First-principles data

Calculations on MgIn2S2Te2 (C2, No. 5) with WC yield an electron band mass of 0.17 mₑ.
With DFT-HSE06, we obtain for Cs2Pt3Te4 (Fmmm, No. 69) an electron band mass of 0.58 mₑ.
Calculations on a two-dimensional structure of ordered WSSe0.5Te0.5 (Cm, No. 8) (1 layer) with r²SCAN+D3(BJ) yield an electron band mass of 0.40 mₑ.
Calculations on RbTlIn2ICl3 (Pm, No. 6) with DFT-HSE06 yield an electron band mass of 0.51 mₑ.